{"formula": "additional Ru atom in F-doped silica glass (SiOF) with 7% F", "case": "net charge 0, mean of per-cell minimum-energy sites", "xc": "r2SCAN meta-GGA", "remark": "this method missed its lab check; the glass is a bond-switching model", "d_min(Ru–X), X = any neighbouring atom [Å]": 1.93}
{"formula": "Ru interstitial in a-La2O3", "case": "net charge +3, mean of per-cell minimum-energy sites", "xc": "r2SCAN meta-GGA", "remark": "this method missed its lab check; a learned potential made the glass", "d_min(Ru–X), X = any neighbouring atom [Å]": 1.99}